DFT results

crystal  system  method  remark  ΔH_sol (elemental solute reference) [eV]
D019 Mn3Ge  dilute carbon-for-germanium substitution  DFT (r2SCAN)  with a chemical potential of -0.48 eV for the replaced atom  2.24